Computed values

crystal	space group	theory	result
La5CS4	I4/m, #87	r²SCAN	unscreened Drude plasma energy 4.45 eV; lowest principal unscreened plasma frequency 4.29 eV; lowest plasmon frequency 11.81 eV; percentage of solar radiation absorbed by an opaque slab 56 %; visible light transmittance of a 10 nm film 72 %; spectral extent of optical hyperbolicity 0.00 eV
TiVCu4Zn2	P4/mmm, #123	r²SCAN	theoretical E_gap 0.00 eV